Compound, System, Method, Remark, Result
"substrate-free Hf0.5Zr0.5O2 film with a thickness of 6 cation layers, cut parallel to the (100) plane of the polar Pca21 crystal", "pristine surfaces, applied biaxial strain -3%, c-axis polarization, Hf and Zr occupying alternate cation planes", r2SCAN+rVV10, not checked against measurements, mean M–(μ_2-O) bond distance on the face with positive bound charge 1.99 angstrom; mean QTAIM charge of O with 2 nearest-neighbour cations at the polarisation's positive face -1.26 e; mean M–(μ_3-O) bond distance on the face with positive bound charge 2.05 angstrom; mean QTAIM charge of O with 3 nearest-neighbour cations at the polarisation's positive face -1.30 e; mean M–(μ_4-O) bond distance on the face with positive bound charge 2.20 angstrom; mean QTAIM charge of O with 4 nearest-neighbour cations at the polarisation's positive face -1.33 e
free-standing (211) slab of antipolar orthorhombic (Pbca) HfO2 with 5 cation layers, "orientation referred to a 10.0 Å × 5.2 Å × 5.0 Å cell, in-plane strain εxx = εyy = +3%, uncovered faces", r2SCAN+rVV10, not checked against measurements, mean cation–O bond length for 2-coordinate O on the lower-vacuum-level side 2.00 angstrom; Bader charge averaged over O sites bound to 2 cations on the face of lower vacuum level -1.27 e; mean cation–O bond length for 3-coordinate O on the lower-vacuum-level side 2.15 angstrom; Bader charge averaged over O sites bound to 3 cations on the face of lower vacuum level -1.33 e; mean cation–O bond length for 4-coordinate O on the lower-vacuum-level side 2.21 angstrom; Bader charge averaged over O sites bound to 4 cations on the face of lower vacuum level -1.35 e